Calculated properties

r2SCAN meta-GGA predicts that tetragonal Sc4FePt3 (P4/mmm, tetragonal) has a mean Bader charge (Sc) of 1.59 e, a mean Bader charge (Fe) of -1.26 e and a mean Bader charge (Pt) of -1.70 e.